We ran DFT (r2SCAN) on a N self-interstitial (N(i)) in AlN (charge -1, Cs symmetry, local vibrational mode: the only one, an asymmetric N-N-Al stretch) and found that its ω_harm is 1121 1/cm, its localised-mode wavenumber in the harmonic approximation for ¹⁵N rather than ¹⁴N on the defect's N site is 1101 1/cm and its harmonic wavenumber ν̃ with one nitrogen-14 atom 1.51 Å from the defect's nitrogen replaced by nitrogen-15 is 1108 1/cm.

We ran ωB97M-V/SMD//B3LYP-D4 with 12 explicit outer waters and a learned potential's vibrations on the aqueous conversion of [Ca(C2H3O2)(OH)(H2O)4] (capped octahedral, singlet, ligand bound by 2 carboxyl O) to [Ca(C2H3O2)(OH)(H2O)4] (octahedral, singlet, ligand bound by 1 carboxyl O) (ligand, in any protonation state: acetate) (remark: not checked against measurements; unsure by about 10 kJ/mol) and found that its ΔG° at 25 °C is 0.0 kJ mol⁻¹.

We ran HISS on indium on the hafnium site near the interface of a-HfO2 on a-In3GaZn2O8 (5.6 Å from interface 2 into the amorphous HfO2 layer, 6 O neighbours, Fermi level at the valence-band maximum of amorphous In3GaZn2O8, elemental references tetragonal In and hcp Hf) (remark: one site in one model; a hybrid's energy for a metal is a doubtful reference; not checked against measurements) and found that its E_form(q = +1) is 6.02 eV, its E_form(q = 0) is 7.90 eV and its E_form(q = -1) is 9.53 eV.

When the reaction Ta((CH3)3CN)(HN(CH3)2)(NH)* → Ta((CH3)3CN)(NH)* + HN(CH3)2* on N-terminated ε-TaN(10-11) is calculated with RPBE//rev-vdW-DF2 (remark: this method puts whole depositions too far uphill), the Δ_rE for separately adsorbed species is -0.02 eV.

When gaseous BiMe2 (name: dimethylbismuth) is calculated with binary-encounter-Bethe (BEB) theory on G0W0 levels//ωB97X-D3(BJ) (remark: this method missed its lab check), the maximum total electron-impact ionization cross section is 12.2 Å².

We ran DFT-PBEsol on a lone W adatom on two epitaxial Cu monolayers strained to the in-plane lattice of the underlying Ru(0001) (remark: the same calculation in r2SCAN+rVV10 missed its lab check on metal adatoms; the adatom is metastable, as it's lower once it enters or rearranges the surface; it's partly embedded in the top layer; functionals disagree on its spin; the added element's arrangement is assumed) and found that its adatom adsorption energy E_ads (gas-phase atom as zero, negative if bound) is -4.284 eV.

We ran rev-vdW-DF2 on the band of the O-H stretch of weakly hydrogen-bonded OH bonded to two Al (the lower in wavenumber of 2 such; one mode per cell) at the reacting site before the step O-SiMe3* + AlMe3 → O-AlMe2* + SiMe4 (earlier: SiMe3(NMe2) binds at O-H and loses NMe2 as HNMe2) on hydroxylated α-Al2O3(0001) slab bearing 15.3 bridging OH per square nanometer of surface (1.4 nm² surface cell) (remark: not checked against measurements) and found that its surface-normal component of the infrared intensity per cell is 4.0 km/mol.

When transition state 2 in the aqueous-phase scission of the Zr-O bond of ZrF3-OZr(OH)3, a cluster model of ZrO2, by intact-O-O H2O2 (3 further explicit waters, etchant at 1 mol/L, a path on which the metal first binds the new group; at this point: H transfer) is calculated with ωB97M-V/SMD//B3LYP-D4, the WBI(Zr–O_leaving) is 0.45.

When the antipolar Pbca phase of Hf0.5Zr0.5O2 with La and W substituted on 6.25% and 3.12% of the cation sites, respectively (stress-free, Zr15Hf14La2WO64 SQS supercell, one configuration) is calculated with DFT (r2SCAN) (remark: not checked against measurements), the minimum pseudocubic lattice parameter is 5.067 Å, the intermediate-length cell edge in the pseudocubic setting is 5.119 Å and the longest pseudocubic lattice parameter is 5.273 Å.

When Tc on Ge's site in rutile GeO2 (space group P42/mnm) (charge 0, spin 3/2, about D2h symmetry, nucleus: O with 3 Ge at 1.87 to 1.92 Å, 3.46 Å from the atom with the most spin, mean of 4 alike) is calculated with r²SCAN on HSE06 geometries (remark: in a test radical the isotropic part was over 25% off the all-electron value), the ¹⁷O isotropic hyperfine coupling constant is -2.21 MHz and the axial component of the ¹⁷O hyperfine tensor, (A∥ − A_iso)/2 is -0.30 MHz.

When diffusion of interstitial Cd in Ti2CN (space group No. 141) (chemically ordered alloy) is calculated with PBEsol on r²SCAN geometries (remark: not checked against measurements), the E_m along [100] is 2.15 eV, the migration energy for three-dimensional diffusion is 2.47 eV, the highest saddle-point energy along the Cd diffusion path relative to bulk Cd is 13.73 eV, the true interstitial energy above the ground-state configuration on a host lattice site is 1.34 eV and the migration barrier for purely interstitial diffusion, without occupying a host lattice site is 0.81 eV.

When the reaction Ga(CH3)3(g) + H* → Ga(CH3)2* + CH4(g) (exchange with a surface group; the two bonds swap partners) at a surface Ge atom on hydrogen-terminated Ge(111) surface (1.25 nm² supercell) is calculated with transition-state theory on ωB97M-V//r²SCAN+rVV10 with a CCSD(T) cluster correction (remark: not checked against measurements), the lg(r/s⁻¹) per free surface site, gas → TS, 1 Torr, 300 °C is -7.1, the lg(r/s⁻¹) per free surface site, gas → TS, 1 Torr, 400 °C is -6.0, the lg(r/s⁻¹) per free surface site, gas → TS, 1 Torr, 500 °C is -5.1, the common logarithm of the rate constant in s⁻¹ for the adsorbed reactant to cross the barrier at 300 °C is 1.5, the common logarithm of the rate constant in s⁻¹ for the adsorbed reactant to cross the barrier at 400 °C is 3.0 and the common logarithm of the rate constant in s⁻¹ for the adsorbed reactant to cross the barrier at 500 °C is 4.2.

We ran r²SCAN+rVV10 on the ligand transfer O* + TiF4 → O-TiF3* + F*, which hands F to a top Sn atom (originally bonded to 5 O) on bare rutile SnO2(110) (1.29 nm² cell) (remark: sensitive to the slab's thickness) and found that its product-state length of the new F-Sn bond is 1.92 Å and its product-state length of the new Ti-O bond is 1.78 Å.

When the aqueous conversion of [Hg(C2H3O2)2(H2O)2] (distorted seesaw, singlet, ligand bound by 2 carboxyl O) to [Hg(C2H3O2)2(H2O)] (T-shaped, singlet, ligand bound by 2 carboxyl O) (balanced by liquid water; ligand, in any protonation state: acetate) is calculated with LC-ωPBE-D3(BJ)/SMD//B3LYP-D4 with no outer waters (remark: not checked against measurements), the ΔG° at 25 °C is -11.6 kJ mol⁻¹.

We ran hybrid DFT (HSE06) on C on O's site next to a vacancy of O in HfO2 (space group Pca21) (charge +3, spin 1/2, on the O site with 3 Hf at a mean 2.10 Å and the O site with 4 Hf at a mean 2.18 Å, about C1 symmetry, nucleus: O with 3 Hf at 2.03 to 2.14 Å, 2.66 Å from the atom with the most spin) (remark: the electron may be partly the host's own) and found that its ¹⁷O HFC principal value A_ii (lowest in magnitude) is -10.7 MHz, its ¹⁷O HFC principal value A_ii (second largest in magnitude) is -10.9 MHz, its ¹⁷O A-tensor eigenvalue of largest magnitude is -26.8 MHz and its core-polarisation term of the isotropic ¹⁷O HFCC is 3.94 MHz.

We ran DFT (r2SCAN) on the H-C pair (H(i)–C(N)) in beta-Si3N4 (nitrogen site having 3 silicon neighbours, mean distance 1.74 Å, excess of spin-up over spin-down worth 1 μB at charge -1 and 0 μB at charge -2, charge -2 relaxed to a metastable form) (remark: one charge is never the lowest (negative U); the pair isn't bound at some charges; this method missed its lab check) and found that its ε(-/2-) − E_v is 4.77 eV and its E_c − ε(-/2-) is 0.21 eV.

We ran DFT (r2SCAN) on Ta4N3 (space group I4/mmm) and found that its frozen-ion bulk modulus K (uniform strain) is 327 GPa.

When a Zn atom (bonded to 4 O; to 5 O without the defect; 3.66 Å from the defect) at an O vacancy (charge +2; the missing O was bonded to 2 In and 2 Zn; nearest metals In at 2.2 Å, Zn at 2.2 Å, In at 2.4 Å, Zn at 2.5 Å and Zn at 3.2 Å) in amorphous In-Zn-O with In:Zn = 1:5 is calculated with DFT (r2SCAN) (remark: such values missed their lab check; a learned potential made the glass; the structure isn't a minimum in HSE06), the ⁶⁷Zn NQCC (C_Q) is 21.5 MHz and the η (EFG) is 0.56.

When a Ga atom (bonded to 6 O; 2.67 Å from the defect) at interstitial H (charge +1; as a hydroxyl; nearest metals Ga at 2.5 Å, In at 2.6 Å, Ga at 2.6 Å, In at 2.6 Å and Ga at 2.7 Å) in amorphous In-Ga oxide (In:Ga = 1:5) is calculated with LAK on r²SCAN geometries (remark: such values missed their lab check; a learned potential made the glass), the ⁷¹Ga QCC (C_Q) is 9.2 MHz.

When an O vacancy holding one H (charge 0; as H on metal; the missing O was bonded to 2 Ga and 1 Zn; nearest metals Ga at 1.8 Å, Ga at 1.9 Å, Zn at 3.3 Å, Ga at 3.3 Å and Ga at 3.3 Å) in amorphous Ga-Zn-O with Ga:Zn = 2:1 is calculated with LAK on r²SCAN geometries (remark: not checked against measurements; a learned potential made the glass; the structure isn't a minimum in HSE06; it may ionize in a larger cell; this form is never the stable one in HSE06), the RMS field spread σ_B of the whole In, Ga and H EPR hyperfine pattern about its center of gravity is 131.9 mT, the standard deviation of the full EPR spectrum due to In, Ga and H hyperfine splittings excluding the largest-contributing nucleus is 2.4 mT and the spin PR (fraction of the ~170-atom supercell) is 0.026.

We ran harmonic transition-state theory on r²SCAN+rVV10//rev-vdW-DF2 on H loss from adsorbed CH3CH(CH3)OH to give CH3CH(CH3)O* and H* on Mo(110) after preadsorption of 2.3 C5H5 per nm² (supercell area of 1.75 nm²) (remark: the same calculation in rev-vdW-DF2 missed its lab check on clean surfaces' barriers; any barrier to entering the layer is left out; may be too fast, as any rise to the separated fragments isn't counted) and found that its log10 of the probability of reaction per impinging gas molecule at 300 °C, provided the layer does not block it is 0.0.

When the reaction Al(CH3CH(CH2)CH3)I* → AlI* + CH3CH(CH2)CH3* on Al-terminated D023-ZrAl3(110) is calculated with r²SCAN+rVV10//rev-vdW-DF2 (remark: this method puts whole depositions too far uphill), the Δ_rE for separately adsorbed species is 0.41 eV.

When the band of the bend of OH bonded to Hf and Si (one mode per cell) at the reacting site after the step O-Hf(NEtMe)(OH)2* + H2O → O-Hf(OH)3* + HNEtMe (earlier: Hf(NEtMe)4 binds at O-H and loses NEtMe as HNEtMe, then H2O replaces the grafted group's NEtMe with OH, releasing HNEtMe (twice)) on (101) surface of α-cristobalite SiO2 with 4.9 Q³ silanols/nm² (1.6 nm² surface cell) is calculated with r²SCAN+rVV10 (remark: not checked against measurements; the product may have lower forms), the surface-normal component of the infrared intensity per cell is 5.3 km/mol.

When H loss from adsorbed Si3H8 to give SiH3SiHSiH3* and H* on the Co/Si termination of CoSi(100) in the presence of preadsorbed Si (13.7 atoms nm⁻²) (supercell area of 1.17 nm²) is calculated with optB88-vdW//rev-vdW-DF2 (remark: the same calculation in rev-vdW-DF2 missed its lab check on clean surfaces' barriers), the activation energy from the adsorbed reactant is 0.52 eV, the reverse activation energy relative to the separately adsorbed products is 1.64 eV and the E_TS − E(gas-phase reactant) is -0.16 eV.